DFT results

| compound | case | functional | remark | result |
|---|---|---|---|---|
| reaction Ru(CH3)Cp(CO)* → Ru(CH3)(Cp)* + CO* on Ru(0001) | - | optB88-vdW//rev-vdW-DF2 | the same calculation in rev-vdW-DF2 missed its lab check | forward barrier Ea,fwd, referenced to the adsorbed reactant 0.14 eV |
| gaseous Si(nPr) | name: propylsilicon | B2GP-PLYP-D3(BJ)//ωB97X-D3(BJ) | - | adiabatic EA 0.81 eV |